Computed values

Task: estimate the GGA-PBEsol result for P42/nmc tetragonal ZrO2, Ba on 3.12% of cation sites, compensating O vacancies on 1.56% of O sites (epitaxial constraint: polar phase (001), biaxial strain +1%, orientation of lowest energy for this phase, 1 SQS, Zr31BaO63) (remark: not checked against measurements; the tetragonal cell is distorted, and is tetragonal only on average).
Answer: shortest pseudocubic lattice parameter 5.091 Å, intermediate pseudocubic lattice parameter 5.103 Å and long-axis lattice parameter of the pseudocubic cell 5.329 Å

Task: estimate the r2SCAN meta-GGA result for HfO2 with the tetragonal P42/nmc structure (pinned to the (001) surface mesh of the polar phase at 0% biaxial strain, own lowest-energy film orientation) (remark: not checked against measurements).
Answer: shortest pseudocubic lattice parameter 5.030 Å, intermediate pseudocubic lattice parameter 5.060 Å and long-axis lattice parameter of the pseudocubic cell 5.247 Å

Task: estimate the r2SCAN meta-GGA result for monoclinic (P21/c) Hf0.5Zr0.5O2 with Ga on 6.25% of the cation sites and compensating vacancies on 1.56% of the O sites (clamped to the polar phase's (001) plane at +1% biaxial strain, in its own lowest orientation, one quasi-random Hf15Zr15Ga2O63 cell) (remark: not checked against measurements).
Answer: shortest pseudocubic lattice parameter 5.089 Å, intermediate pseudocubic lattice parameter 5.174 Å and long-axis lattice parameter of the pseudocubic cell 5.316 Å

Q: What does r2SCAN meta-GGA give for tetragonal (P42/nmc) HfO2:Sc,F with Sc at a cation-site fraction of 6.25% and F at an anion-site fraction of 3.12% (fully relaxed, single Hf30Sc2O62F2 SQS) (remark: not checked against measurements)?
A: The shortest pseudocubic lattice parameter is 5.064 Å, the intermediate pseudocubic lattice parameter is 5.068 Å and the long-axis lattice parameter of the pseudocubic cell is 5.206 Å.

Q: What does GGA-PBEsol give for Er-doped m-ZrO2 (P21/c), 6.25 cat% Er, with 1.56% compensating O vacancies (epitaxial constraint: polar phase (001), biaxial strain +2%, orientation of lowest energy for this phase, 1 SQS, Zr30Er2O63) (remark: not checked against measurements)?
A: The shortest pseudocubic lattice parameter is 5.166 Å, the intermediate pseudocubic lattice parameter is 5.172 Å and the long-axis lattice parameter of the pseudocubic cell is 5.370 Å.

Task: estimate the GGA-PBEsol result for Hf0.5Zr0.5O2:La (Pca2₁, 6.25% cation-site substitution, 1.56% of O sites vacant for charge balance) (epitaxial constraint: polar phase (001), biaxial strain -3%, orientation of lowest energy for this phase, 1 SQS, Hf15Zr15La2O63) (remark: not checked against measurements).
Answer: shortest pseudocubic lattice parameter 4.908 Å, intermediate pseudocubic lattice parameter 5.113 Å and long-axis lattice parameter of the pseudocubic cell 5.332 Å

Q: What does r2SCAN+rVV10 give for vacancy-compensated Pbcn-HfO2 containing 12.5 at.% Y and 6.25 at.% Ge on a cation basis with 3.12% of its O sites empty (fully relaxed, single Hf26Y4Ge2O62 SQS) (remark: not checked against measurements)?
A: The shortest pseudocubic lattice parameter is 4.981 Å, the intermediate pseudocubic lattice parameter is 5.176 Å and the long-axis lattice parameter of the pseudocubic cell is 5.653 Å.

Task: estimate the r2SCAN+rVV10 result for antipolar orthorhombic (Pbca) HfO2 with Lu on 6.25% of the cation sites and compensating vacancies on 1.56% of the O sites (stress-free, one quasi-random Hf30Lu2O63 cell) (remark: not checked against measurements).
Answer: shortest pseudocubic lattice parameter 5.003 Å, intermediate pseudocubic lattice parameter 5.072 Å and long-axis lattice parameter of the pseudocubic cell 5.227 Å

Q: What does r2SCAN meta-GGA give for monoclinic Hf0.5Zr0.5O2, space group P21/c, with Ge substituted on 6.25% of the cation sublattice (epitaxial constraint: polar phase (001), biaxial strain +2%, orientation of lowest energy for this phase, 1 SQS, Hf15Zr15Ge2O64) (remark: not checked against measurements)?
A: The shortest pseudocubic lattice parameter is 5.110 Å, the intermediate pseudocubic lattice parameter is 5.129 Å and the long-axis lattice parameter of the pseudocubic cell is 5.408 Å.

Q: What does DFT-LDA give for P42/nmc tetragonal ZrO2, Ca on 3.12% of cation sites, compensating O vacancies on 1.56% of O sites (epitaxial constraint: polar phase (001), biaxial strain -3%, orientation of lowest energy for this phase, 1 SQS, Zr31CaO63) (remark: not checked against measurements)?
A: The shortest pseudocubic lattice parameter is 4.869 Å, the intermediate pseudocubic lattice parameter is 5.058 Å and the long-axis lattice parameter of the pseudocubic cell is 5.148 Å.

Q: What does DFT-LDA give for antipolar Pbca-HfO2 with 12.5% of the host cations replaced by lutetium and 12.5% by tantalum (fully relaxed, single Hf24Lu4Ta4O64 SQS) (remark: not checked against measurements)?
A: The shortest pseudocubic lattice parameter is 4.954 Å, the intermediate pseudocubic lattice parameter is 5.010 Å and the long-axis lattice parameter of the pseudocubic cell is 5.178 Å.

Task: estimate the r2SCAN+rVV10 result for antipolar orthorhombic (Pbca) HfO2 with Al on 3.12% of the cation sites and Nb on 3.12% of the cation sites (stress-free, one quasi-random Hf30AlNbO64 cell) (remark: not checked against measurements).
Answer: shortest pseudocubic lattice parameter 4.979 Å, intermediate pseudocubic lattice parameter 5.036 Å and long-axis lattice parameter of the pseudocubic cell 5.201 Å

Task: estimate the GGA-PBEsol result for tetragonal (P42/nmc) HfO2 with Er on 6.25% of the cation sites and compensating vacancies on 1.56% of the O sites (clamped to the polar phase's (111) plane at 0% biaxial strain, in its own lowest orientation, one quasi-random Hf30Er2O63 cell) (remark: not checked against measurements; the tetragonal cell is distorted, and is tetragonal only on average).
Answer: shortest pseudocubic lattice parameter 5.075 Å, intermediate pseudocubic lattice parameter 5.085 Å and long-axis lattice parameter of the pseudocubic cell 5.154 Å

Q: What does r2SCAN meta-GGA give for tetragonal ZrO2 (P42/nmc) whose cation sites are 6.25% Al and 3.12% Ge and whose O sites are 1.56% vacant for charge compensation (fully relaxed, single Zr29Al2GeO63 SQS) (remark: not checked against measurements)?
A: The shortest pseudocubic lattice parameter is 5.084 Å, the intermediate pseudocubic lattice parameter is 5.084 Å and the long-axis lattice parameter of the pseudocubic cell is 5.209 Å.

Q: What does DFT-LDA give for Ni-doped m-ZrO2 (P21/c), 9.38 cat% Ni, with 4.69% compensating O vacancies (fully relaxed, single Zr29Ni3O61 SQS) (remark: not checked against measurements)?
A: The shortest pseudocubic lattice parameter is 5.088 Å, the intermediate pseudocubic lattice parameter is 5.127 Å and the long-axis lattice parameter of the pseudocubic cell is 5.248 Å.

Q: What does r2SCAN+rVV10 give for tetragonal Hf0.5Zr0.5O2 (P42/nmc) whose cation sites are 6.25% Al and 3.12% Ce and whose O sites are 1.56% vacant for charge compensation (fully relaxed, single Zr15Hf14Al2CeO63 SQS) (remark: not checked against measurements; the tetragonal cell is distorted, and is tetragonal only on average)?
A: The shortest pseudocubic lattice parameter is 5.067 Å, the intermediate pseudocubic lattice parameter is 5.083 Å and the long-axis lattice parameter of the pseudocubic cell is 5.202 Å.

Task: estimate the r2SCAN+rVV10 result for ZrO2:Y (Pca2₁, 6.25% cation-site substitution, 1.56% of O sites vacant for charge balance) (epitaxial constraint: polar phase (111), biaxial strain -1%, orientation of lowest energy for this phase, 1 SQS, Zr30Y2O63) (remark: not checked against measurements).
Answer: shortest pseudocubic lattice parameter 5.069 Å, intermediate pseudocubic lattice parameter 5.095 Å and long-axis lattice parameter of the pseudocubic cell 5.254 Å

Q: What does GGA-PBEsol give for Er-doped m-Hf0.5Zr0.5O2 (P21/c), 6.25 cat% Er, with 1.56% compensating O vacancies (epitaxial constraint: polar phase (111), biaxial strain 0%, orientation of lowest energy for this phase, 1 SQS, Hf15Zr15Er2O63) (remark: not checked against measurements; the monoclinic phase is strongly distorted)?
A: The shortest pseudocubic lattice parameter is 5.091 Å, the intermediate pseudocubic lattice parameter is 5.185 Å and the long-axis lattice parameter of the pseudocubic cell is 5.379 Å.

Task: estimate the r2SCAN+rVV10 result for the antipolar Pbca phase of HfO2 with 6.25% Ce substitution on the cation sublattice (epitaxial constraint: polar phase (111), biaxial strain -1%, orientation of lowest energy for this phase, 1 SQS, Hf30Ce2O64) (remark: not checked against measurements).
Answer: shortest pseudocubic lattice parameter 5.013 Å, intermediate pseudocubic lattice parameter 5.054 Å and long-axis lattice parameter of the pseudocubic cell 5.220 Å

Q: What does r2SCAN+rVV10 give for Be-doped m-HfO2 (P21/c), 3.12 cat% Be, with 1.56% compensating O vacancies (epitaxial constraint: polar phase (111), biaxial strain +2%, orientation of lowest energy for this phase, 1 SQS, Hf31BeO63) (remark: not checked against measurements)?
A: The shortest pseudocubic lattice parameter is 4.923 Å, the intermediate pseudocubic lattice parameter is 5.102 Å and the long-axis lattice parameter of the pseudocubic cell is 5.300 Å.

Q: What does r2SCAN meta-GGA give for the antipolar Pbca phase of Hf0.5Zr0.5O2 with 25% Ce substitution on the cation sublattice (fully relaxed, single Hf12Zr12Ce8O64 SQS)?
A: The shortest pseudocubic lattice parameter is 5.154 Å, the intermediate pseudocubic lattice parameter is 5.187 Å and the long-axis lattice parameter of the pseudocubic cell is 5.321 Å.

Q: What does r2SCAN meta-GGA give for the antipolar Pbca phase of Hf0.5Zr0.5O2 with 12.5% Te substitution on the cation sublattice (fully relaxed, single Hf14Zr14Te4O64 SQS) (remark: not checked against measurements)?
A: The shortest pseudocubic lattice parameter is 5.074 Å, the intermediate pseudocubic lattice parameter is 5.114 Å and the long-axis lattice parameter of the pseudocubic cell is 5.289 Å.

Task: estimate the r2SCAN+rVV10 result for P42/nmc tetragonal ZrO2, Mg on 3.12% of cation sites, compensating O vacancies on 1.56% of O sites (fully relaxed, single Zr31MgO63 SQS) (remark: not checked against measurements).
Answer: shortest pseudocubic lattice parameter 5.080 Å, intermediate pseudocubic lattice parameter 5.080 Å and long-axis lattice parameter of the pseudocubic cell 5.183 Å

Q: What does r2SCAN meta-GGA give for antipolar orthorhombic (Pbca) ZrO2 with Gd on 3.12% of the cation sites, Ga on 3.12% of the cation sites and compensating vacancies on 1.56% of the O sites (stress-free, one quasi-random Zr30GdGaO63 cell) (remark: not checked against measurements)?
A: The shortest pseudocubic lattice parameter is 5.056 Å, the intermediate pseudocubic lattice parameter is 5.113 Å and the long-axis lattice parameter of the pseudocubic cell is 5.267 Å.